First-principles data

BaLa2SnO6 in P4/mmm
functional: LDA
electronic DOS in a window of about ±0.2 eV centered on the Fermi energy: 0.611 states/eV per atom

RbTlZn2Bi2 in P-3m1
functional: PBEsol
D_calc: 7.321 g/cm3
mean nearest-neighbour distance: 3.012 Å
lattice constant a: 4.685 Å
length of lattice vector c: 10.01 Å
Bi-site bond length averaged over the 3 nearest neighbours: 2.725 Å

ZrFeRhTl in F-43m
functional: HSE06
remark: doubtful: it includes the strain energy of another functional's geometry
E_f: -0.09 eV/atom

C14H22Cl2Cu2N4O2 in P-1, at 2 GPa
functional: PET-OMat-S+D3(BJ) (machine-learned potential)
remark: without LO-TO splitting
ω_max(Γ): 3234 cm-1